Calculated properties

[GGA-PBEsol] single W adatom on Cu(111) with 0.25 ML Bi substituted into the top layer (remark: the same calculation in r2SCAN+rVV10 missed its lab check on metal adatoms; the adatom is metastable, as it's lower once it enters or rearranges the surface; functionals disagree on its spin; the added element's arrangement is assumed): adatom adsorption energy, E_ads = E(slab+atom) − E(slab) − E(atom) = -4.415 eV
[GGA-PBEsol] Pd/Hf(0001) (single adatom) (remark: the same calculation in r2SCAN+rVV10 missed its lab check on metal adatoms): adatom adsorption energy, E_ads = E(slab+atom) − E(slab) − E(atom) = -5.579 eV
[r2SCAN+rVV10] a single O adatom on Nb(110) (remark: not checked against measurements): adatom adsorption energy, E_ads = E(slab+atom) − E(slab) − E(atom) = -7.979 eV
[rev-vdW-DF2] individual Sb atom on an uncovered ZrN(100) substrate (remark: not checked against measurements; the program warned about an electronic state): adatom adsorption energy, E_ads = E(slab+atom) − E(slab) − E(atom) = -3.403 eV
[r2SCAN+rVV10] individual nickel atom adsorbed on TiN(111) with a full oxygen adlayer continuing the nitrogen sublattice (remark: this method missed its lab check on metal adatoms; an idealized termination): adatom adsorption energy, E_ads = E(slab+atom) − E(slab) − E(atom) = -2.515 eV
[RPBE] one Ir atom adsorbed on the Ag(111) slab with an applied equibiaxial tensile strain of 3% (remark: the same calculation in r2SCAN+rVV10 missed its lab check on metal adatoms; functionals disagree on its spin): adatom adsorption energy, E_ads = E(slab+atom) − E(slab) − E(atom) = -2.775 eV
[GGA-PBEsol] Mg/1T-PtSe2 monolayer (single adatom) (remark: the same calculation in r2SCAN+rVV10 missed its lab check on metal adatoms): adatom adsorption energy, E_ads = E(slab+atom) − E(slab) − E(atom) = -0.959 eV
[rev-vdW-DF2] single Ti adatom on the bare anatase TiO2(101) surface (remark: the same calculation in r2SCAN+rVV10 missed its lab check on metal adatoms; the adatom is metastable, as it's lower once it enters or rearranges the surface): adatom adsorption energy, E_ads = E(slab+atom) − E(slab) − E(atom) = -5.876 eV